PBEsol gives BaSrZr2O6 in I-42m (remark: doubtful: the cell and its end members may not have kept one structure) a BaZrO3–SrZrO3 mixing energy (I4/mcm endmembers as reference) of 5.971 meV per atom.